{"formula": "YScInGaN4", "sg": "P2/m", "xc": "SevenNet-l3i5 (machine-learned potential)", "G_VRH [GPa]": 66.83, "E_Hill [GPa]": 179.3, "largest normal-mode wavenumber at the simulation cell's Brillouin-zone center [cm⁻¹]": 650.2, "Poisson's ratio (Voigt–Reuss–Hill average)": 0.342, "longitudinal wave velocity of the polycrystalline aggregate [km s⁻¹]": 6.671, "polycrystalline transverse sound velocity [km s⁻¹]": 3.272}
{"formula": "ThSiS", "sg": "I4/mmm", "case": "O substituting for S, 1 in 10", "xc": "GGA-PBEsol", "substitutional energy [eV]": -0.95}
{"formula": "palladium (Pd)", "case": "(111) facet, slab thickness = 13.4 Å", "xc": "PW91", "density of states within about 0.2 eV of the Fermi energy [states/eV per atom]": 2.071}
{"formula": "ZrTiSi2", "sg": "Pmc21", "case": "(010) surface, 15.4 Å film", "xc": "GGA-PBEsol", "specific surface energy [J/m2]": 2.54}
{"formula": "PtCrSb2", "case": "thin film exposing the (10-10) face, with a thickness of about 7 Å", "xc": "GGA-PBEsol", "density of states within about 0.2 eV of the Fermi energy [states/eV per atom]": 0.499, "electron spin polarization in an energy window around EF [%]": 33.45, "largest atomic spin magnetic moment [Bohr magnetons]": 2.932}
{"formula": "orthorhombic TiNbSi4(110) surface", "sg": "F222", "case": "slab thickness = 4.1 Å", "xc": "GGA-PBE", "remark": "doubtful: it includes the strain energy of another functional's geometry", "specific surface energy [J/m2]": 1.89}
{"formula": "2H-stannic sulfide", "case": "two-dimensional crystal, 1-layer-thick film", "xc": "PBE0@PBE", "ionization potential (IP) [eV]": 7.75, "experiment": "SnS2 (P-3m1): ionisation energy 6.44 eV (single crystal, 300 K, slight surface contamination, possible band bending, XPS)"}
{"formula": "trigonal TaVC(11-20) surface", "sg": "P3m1", "case": "slab thickness = 7.5 Å", "xc": "WC", "computed electronic band gap [eV]": 0.00}
{"formula": "MoSeTe", "case": "two-dimensional crystal", "xc": "optB88-vdW", "remark": "doubtful", "ionization potential (IP) [eV]": 5.07}
{"formula": "rhombohedral GaSbSe2Te", "sg": "R3m", "case": "two-dimensional crystal, 1-layer-thick film", "xc": "LDA", "remark": "doubtful: it includes the strain energy of another functional's geometry", "formation energy [eV per atom]": -0.17}
{"formula": "TaIrSi", "sg": "Pnma", "case": "Pd substituting for Ir, 1 in 8", "xc": "GGA-PBEsol", "a [Å]": 6.374, "unit cell dimension b [Å]": 3.770, "cell length c [Å]": 7.284, "mean distance between the dopant and its 4 nearest neighbours [Å]": 2.425, "volume change per atom [%]": 0.114}
{"formula": "rhombohedral ordered Sn0.25Si0.75", "sg": "R3m", "xc": "GGA-PBE", "a [Å]": 4.072, "cell length c [Å]": 20.06, "mass density [g/cm3]": 3.511, "mean NN distance [Å]": 2.431, "minimum pair distance r_min (H atoms omitted) [Å]": 2.358}
{"formula": "cubic copper disulphide (CuS2)", "sg": "Pa-3", "case": "(001) facet, slab thickness = 8.6 Å", "xc": "GGA-PBEsol", "density of states within about 0.2 eV of the Fermi energy [states/eV per atom]": 0.570}
{"formula": "trigonal AlBN2(11-20) surface", "sg": "P3m1", "case": "slab thickness = 7.2 Å", "xc": "GGA-PBE", "mean NN distance [Å]": 1.597, "distance between the top and bottom atomic planes of the slab [Å]": 6.012, "shortest interatomic contact [Å]": 1.438}
{"formula": "Al2Ga2PAs2Sb", "sg": "P2", "xc": "GGA-PBE", "K0 [GPa]": 62}
{"formula": "GaP", "sg": "R-3m", "case": "neutral Ga vacancy, 28-atom cell, P-rich", "xc": "LDA", "remark": "doubtful: it includes the strain energy of another functional's geometry", "formation energy [eV]": 2.54}
{"formula": "cubic caesium hexachlorogermanate (Cs2GeCl6)", "sg": "Fm-3m", "case": "(111) facet, slab thickness = 5.9 Å", "xc": "revPBE", "EA [eV]": 4.04}
{"formula": "rhombohedral SnBiSbTe4", "sg": "R3m", "case": "two-dimensional crystal, 2-layer stack", "xc": "rev-vdW-DF2", "mean NN distance [Å]": 3.094, "thickness between the outermost atoms [Å]": 25.17, "average interlayer distance d [Å]": 13.97}
{"formula": "rock-salt GaAs", "sg": "Fm-3m", "xc": "GGA-PBEsol", "a [Å]": 5.302, "mass density [g/cm3]": 6.445, "mean NN distance [Å]": 2.651, "mean Ga–neighbor distance (6 nearest neighbors) [Å]": 2.651, "experiment": "GaAs (cubic, F-43m): density 5.32 g/cm³ (298 K)"}
{"formula": "trigonal WSeTe", "sg": "P-3m1", "case": "two-dimensional crystal, 1-layer-thick film", "xc": "rev-vdW-DF2", "mean NN distance [Å]": 2.616, "thickness between the outermost atoms [Å]": 3.512, "a [Å]": 3.421}
{"formula": "rhombohedral AgAl6(11-20) surface", "sg": "R-3", "case": "slab thickness = 7.5 Å", "xc": "GGA-PBE", "computed electronic band gap [eV]": 0.00}
{"formula": "Ti6Si6C11As", "sg": "Cm", "case": "far pair", "xc": "GGA-PBEsol", "closest separation of the As atom pair [Å]": 5.756}
{"formula": "Co", "sg": "Fm-3m", "case": "Pd substituting for Co, 1 in 27", "xc": "LDA", "density of states within about 0.4 eV of the Fermi energy [states/eV per atom]": 1.265, "electron spin polarization in an energy window around EF [%]": -43.65, "net spin magnetic moment per cell [Bohr magnetons]": 41.08, "largest atomic spin magnetic moment [Bohr magnetons]": 1.611}
{"formula": "ilmenite-type LiNbO3", "sg": "R-3", "case": "(10-11) surface, 13.0 Å film", "xc": "rev-vdW-DF2", "ionization potential (IP) [eV]": 7.69}
{"formula": "tetragonal RuNiSi4(101) surface", "sg": "P4/mmm", "case": "slab thickness = 9.5 Å", "xc": "GGA-PBEsol", "specific surface energy [J/m2]": 1.38}
{"formula": "rhombohedral Ga2Al3As4Sb", "sg": "R3m", "xc": "PET-OMat-S (machine-learned potential)", "remark": "without LO-TO splitting", "top zone-centre optical mode [cm⁻¹]": 360}
{"formula": "trigonal NiAgIn", "sg": "P3m1", "xc": "GGA-PBEsol", "mean atomic volume [A^3/atom]": 15.6}
{"formula": "rock-salt zirconium(III) nitride(001) surface", "case": "slab thickness = 9.2 Å", "xc": "GGA-PBE", "mean NN distance [Å]": 2.218, "distance between the top and bottom atomic planes of the slab [Å]": 6.950, "shortest interatomic contact [Å]": 2.141}
{"formula": "Cu2InAlO4", "sg": "P-3m1", "case": "(10-10) surface, 10.6 Å film", "xc": "PBE+D3(BJ)", "ionization potential (IP) [eV]": 4.91}
{"formula": "Zr2InC MAX phase", "sg": "P63/mmc", "case": "neutral Zr interstitial, 32-atom cell", "xc": "r²SCAN", "maximum host-atom displacement [Å]": 1.791}
{"formula": "Fe2Ni", "case": "(10-10) film, about 10 Å thick ({211} on the underlying cubic axes), with Ru for the outermost Fe", "xc": "GGA-PBE", "density of states within about 0.2 eV of the Fermi energy [states/eV per atom]": 1.246, "electron spin polarization in an energy window around EF [%]": -26.30, "largest atomic spin magnetic moment [Bohr magnetons]": 2.616}
{"formula": "Ge3N4", "sg": "P31c", "case": "C substituting for N (site 2 of 4), 1 in 16", "xc": "GGA-PBE", "a [Å]": 8.402, "cell length c [Å]": 5.979, "mean distance between the dopant and its 3 nearest neighbours [Å]": 1.924, "volume change per atom [%]": 0.978}